DFT results

Calculations on Cl8H2PaRb in P-1 with r2SCAN+rVV10 yield a first-neighbor distance r(H–Cl) of 1.30 Å, a first-neighbor distance r(Pa–Cl) of 2.53 Å and a first-neighbor distance r(Rb–Cl) of 3.43 Å.

Calculations on Ag2HgSiS4 in I-42m with r²SCAN yield a first-neighbor distance r(Si–S) of 2.14 Å, a first-neighbor distance r(Ag–S) of 2.54 Å and a first-neighbor distance r(Hg–S) of 2.59 Å.

With r2SCAN+rVV10, we obtain for silicon disulfide in P2_1/c a first-neighbor distance r(Si–S) of 2.13 Å.

Calculations on CoO4Te in P2/m with r2SCAN+U+rVV10 yield a first-neighbor distance r(Te–O) of 1.88 Å and a first-neighbor distance r(Co–O) of 2.04 Å.

With r²SCAN, we obtain for NaPr2IrO6 in P21/c a first-neighbor distance r(Ir–O) of 1.94 Å, a first-neighbor distance r(Na–O) of 2.23 Å and a first-neighbor distance r(Pr–O) of 2.36 Å.

With r²SCAN, we obtain for Al4O7Sn in Pmn2_1 a first-neighbor distance r(Al–O) of 1.70 Å and a first-neighbor distance r(Sn–O) of 2.19 Å.

Calculations on CeCl2H in P6_3/mmc with r2SCAN+rVV10 yield a first-neighbor distance r(Ce–H) of 2.29 Å and a first-neighbor distance r(Ce–Cl) of 2.90 Å.

With r²SCAN, we obtain for GdO12Y7 in I2_12_12_1 a first-neighbor distance r(Y–O) of 2.25 Å and a first-neighbor distance r(Gd–O) of 2.28 Å.

Calculations on CuFeO3SSr2 in P4/nmm with r²SCAN yield a first-neighbor distance r(Fe–O) of 1.90 Å, a first-neighbor distance r(Cu–S) of 2.40 Å and a first-neighbor distance r(Sr–O) of 2.46 Å.

Calculations on barium tritelluride in P-42_1m with r2SCAN+rVV10 yield a d_NN(Te–Te) of 2.81 Å and a first-neighbor distance r(Ba–Te) of 3.61 Å.

Calculations on Tl4ThS4 in C2/m with r2SCAN+rVV10 yield a first-neighbor distance r(Th–S) of 2.76 Å and a first-neighbor distance r(Tl–S) of 2.91 Å.

With r2SCAN+rVV10, we obtain for Ba2CuPt in R3m a first-neighbor distance r(Pt–Cu) of 2.58 Å, a first-neighbor distance r(Ba–Cu) of 3.27 Å and a first-neighbor distance r(Ba–Pt) of 3.27 Å.

With r²SCAN, we obtain for Zr3AlC2 MAX phase in P63/mmc a first-neighbor distance r(Zr–C) of 2.26 Å and a first-neighbor distance r(Zr–Al) of 3.07 Å.

Calculations on Cl2Mn5O12Te4 in P2_1/c with r2SCAN+U+rVV10 yield a first-neighbor distance r(Te–O) of 1.86 Å, a first-neighbor distance r(Mn–O) of 2.07 Å and a first-neighbor distance r(Mn–Cl) of 2.48 Å.

Calculations on luzonite-type In0.25Ga0.75As with r2SCAN+rVV10 yield a first-neighbor distance r(Ga–As) of 2.46 Å and a first-neighbor distance r(In–As) of 2.59 Å.

With r2SCAN+rVV10, we obtain for telluronevskite (Bi3Se2Te) a first-neighbor distance r(Bi–Se) of 2.88 Å, a d_NN(Bi–Bi) of 3.01 Å and a first-neighbor distance r(Bi–Te) of 3.23 Å.

With r²SCAN, we obtain for Ca2Ga2O5 in Ima2 a first-neighbor distance r(Ga–O) of 1.82 Å and a first-neighbor distance r(Ca–O) of 2.31 Å.

Calculations on octasulfur monoxide in Pca2_1 with r2SCAN+rVV10 yield a first-neighbor distance r(S–O) of 1.48 Å and a d_NN(S–S) of 2.00 Å.

Calculations on Mg3ZnO4 in P4/mmm with r²SCAN yield a first-neighbor distance r(Mg–O) of 2.09 Å and a first-neighbor distance r(Zn–O) of 2.11 Å.

With r2SCAN+rVV10, we obtain for CdClI in P2_1/m a first-neighbor distance r(Cd–Cl) of 2.65 Å and a first-neighbor distance r(Cd–I) of 2.92 Å.

With r²SCAN, we obtain for ZrTaN in P4/nmm a first-neighbor distance r(Ta–N) of 2.11 Å and a first-neighbor distance r(Zr–N) of 2.22 Å.

Calculations on ZrRu3C in Pm-3m with r²SCAN yield a first-neighbor distance r(Ru–C) of 2.04 Å and a first-neighbor distance r(Zr–Ru) of 2.88 Å.

With r2SCAN+rVV10, we obtain for Cl7TiTl3 in Cm a first-neighbor distance r(Ti–Cl) of 2.33 Å and a first-neighbor distance r(Tl–Cl) of 2.76 Å.

Calculations on wurtzite GaN in P63mc with r²SCAN yield a first-neighbor distance r(Ga–N) of 1.95 Å.

Calculations on C3NSc8 in R-3m with r²SCAN yield a first-neighbor distance r(Sc–N) of 2.26 Å and a first-neighbor distance r(Sc–C) of 2.27 Å.

With r²SCAN, we obtain for Cu3Ni4Pd in P2/c a first-neighbor distance r(Ni–Cu) of 2.44 Å, a d_NN(Ni–Ni) of 2.45 Å, a d_NN(Cu–Cu) of 2.49 Å and a first-neighbor distance r(Ni–Pd) of 2.52 Å.

With r2SCAN+rVV10, we obtain for BaPdGa in P4/nmm a first-neighbor distance r(Pd–Ga) of 2.57 Å and a first-neighbor distance r(Ba–Pd) of 3.32 Å.

Calculations on BaMg2O3 in Immm with r²SCAN yield a first-neighbor distance r(Mg–O) of 2.02 Å and a first-neighbor distance r(Ba–O) of 2.75 Å.

Calculations on HfN5Sc5 in C2/m with r²SCAN yield a first-neighbor distance r(Sc–N) of 2.18 Å and a first-neighbor distance r(Hf–N) of 2.24 Å.

With r2SCAN+rVV10, we obtain for Ba2Ge2RhRu in P-4m2 a first-neighbor distance r(Rh–Ge) of 2.47 Å, a first-neighbor distance r(Ru–Ge) of 2.47 Å and a first-neighbor distance r(Ba–Ge) of 3.34 Å.

With r2SCAN+rVV10, we obtain for AsAuTe in P-1 a first-neighbor distance r(Au–As) of 2.51 Å and a first-neighbor distance r(As–Te) of 2.66 Å.

With r2SCAN+rVV10, we obtain for CrMnS4 in P2/m a first-neighbor distance r(Mn–S) of 2.34 Å and a first-neighbor distance r(Cr–S) of 2.36 Å.